Calculated properties

* Si-rich antiphase boundary on (0 0 1) with displacement vector 1/3[0 0 1] in C11b WSi2: RPBE (remark: not checked against measurements) antiphase boundary energy (at the chemical potential of elemental Si) 3.245 J/m²